Crystal  System  Theory  Remark  Quadrupole coupling C_Q of ¹⁷O [MHz]
amorphous InGaZnO4 (cooled at 3 K/ps)  O atom (bonded to 2 In and 2 Zn at 2.00 to 2.25 Å), defect-free, quenched sample 4  HSE06 on r²SCAN geometries  such values missed their lab check; a learned potential made the glass  1.97